triclinic BaAu2(AsO4)2 [P-1, triclinic] by DFT (r2SCAN) → net magnetization 0.00 μ_B/atom
triclinic CuAuSeO4 [P1, triclinic] by r2SCAN+rVV10 → net magnetization 0.00 μ_B/atom
Ru2Cu4Si [Cm] by DFT (r2SCAN) → net magnetization 0.00 μ_B/atom
CdMn4O5 [I-4] by r2SCAN+U → net magnetization 0.00 μ_B/atom
monoclinic Ca2RhGeO6 [P21/c, monoclinic] by DFT (r2SCAN) → net magnetization 0.00 μ_B/atom
tetragonal BaSrYBiO6 [P42/n, tetragonal] by DFT (r2SCAN) → net magnetization 0.00 μ_B/atom
Al2Se3 [P21/m] by r2SCAN+rVV10 → net magnetization 0.00 μ_B/atom
orthorhombic Ti3B [Pnma, orthorhombic] by DFT (r2SCAN) → net magnetization 0.00 μ_B/atom